DFT results

crystal  space group  case  method  remark  result
tetragonal ordered In₀.₅Al₀.₅P  I4̄2d, No. 122  -  r²SCAN  signs depend on the cell's orientation  piezoelectric stress coefficient (e14) 0.04 C/m²; piezoelectric stress coefficient (e36) 0.01 C/m²
tetragonal LaAgF₄  P4/mmm, No. 123  free carriers (electrons)  HSE06+SOC  -  Seebeck coefficient at 300 K (doping 1e+18 per cm³) -420 μV/K; Seebeck coefficient at 300 K (doping 1e+19 per cm³) -228 μV/K; Seebeck coefficient at 300 K (doping 1e+20 per cm³) -77 μV/K
tetragonal Ba₄BiAsO  I4mm, No. 107  -  r2SCAN+rVV10  -  computed least direct gap 0.87 eV; computed band gap with spin-orbit coupling 0.50 eV
YGaIrO6  P-31c  at 600 K  r²SCAN  -  lattice thermal conductivity 3.6 W/(m K); isotopically pure lattice thermal conductivity 3.6 W/(m K); lattice thermal conductivity in 100 nm grains 2.8 W/(m K); lattice thermal diffusivity 1.1 mm²/s; isochoric heat capacity 3.15 MJ/(m³ K); heat capacity weighted anharmonic linewidth percent of frequency 4.0
orthorhombic BaZnGeSe₄  Ama2, No. 40  -  r2SCAN+rVV10  -  mean on site force constant (Ba) 63 N/m; mean on site force constant (Zn) 95 N/m; mean on site force constant (Ge) 222 N/m; mean on site force constant (Se) 112 N/m
elpasolite Rb2KGaF6  Fm-3m  holes  r2SCAN+SOC  The holes are so heavy that they may hop rather than move in bands, which the calculation assumes  highest power factor over relaxation time (300 K) 16 ×10¹⁰ W/(m K² s); highest power factor over relaxation time (600 K) 15 ×10¹⁰ W/(m K² s); highest power factor over relaxation time (900 K) 13 ×10¹⁰ W/(m K² s)
monoclinic CaMoN₃  C2/m, No. 12  hole-type charge carriers  r2SCAN+SOC  The undoped crystal's own electrons and holes change the coefficient by 10 μV/K or more up to 10¹⁹ per cm³ at 900 K, and the second set's often at heavier doping and lower temperature too. Those values hang on the gap, and on giving electrons and holes the same relaxation time. r2SCAN usually makes a gap too narrow. HSE06 gives these bands a gap of 1.73 eV  Seebeck coefficient at 900 K (doping 1e+18 per cm³) 282 μV/K; Seebeck coefficient at 900 K (doping 1e+19 per cm³) 598 μV/K; Seebeck coefficient at 900 K (doping 1e+20 per cm³) 429 μV/K; Seebeck coefficient at 900 K (doping 1e+21 per cm³) 227 μV/K
BaAg6O4  Pnna  -  r²SCAN  -  vibrational free energy (50 K) 35 meV/atom; vibrational free energy (100 K) 29 meV/atom; vibrational free energy (200 K) 4 meV/atom; vibrational free energy (298 K) -30 meV/atom; vibrational free energy (600 K) -176 meV/atom; vibrational free energy (1000 K) -427 meV/atom
orthorhombic Y₂ZnS₄  Pnma, No. 62  temperature: 300 K  r²SCAN  -  frequency below which heat is carried in 100 nm grains (50%) 52 cm-1; frequency below which heat is carried in 100 nm grains (90%) 148 cm-1
Ag3SbO4  P4122  holes  r2SCAN+SOC  The undoped crystal's own electrons and holes change the coefficient by 10 μV/K or more up to 10¹⁹ per cm³ at 300 K, up to 10²⁰ at 600 K and up to 10²¹ at 900 K, and the second set's often at heavier doping and lower temperature too. Those values, of which some even have their sign reversed, hang on the gap, and on giving electrons and holes the same relaxation time. r2SCAN usually makes a gap too narrow. HSE06 gives these bands a gap of 1.04 eV  Seebeck coefficient at 600 K (doping 1e+18 per cm³) -190 μV/K; Seebeck coefficient at 600 K (doping 1e+19 per cm³) -147 μV/K; Seebeck coefficient at 600 K (doping 1e+20 per cm³) 259 μV/K; Seebeck coefficient at 600 K (doping 1e+21 per cm³) 164 μV/K
AgIn5Se8  P-42m  -  r2SCAN and r2SCAN+rVV10  -  electronic permittivity 7.34; ionic permittivity 3.84; refractive index 2.71; birefringence 0.011; reflectance below the gap 0.212; electronic polarisability 64.1 Å³ per formula unit
orthorhombic AgScTiS₄  Imma, No. 74  -  r²SCAN  -  mean phonon frequency 207 cm-1; Debye temperature of the mean phonon frequency 396 K; zero point energy 38.4 meV/atom; isochoric specific heat at 298 K 0.482 J/(g K)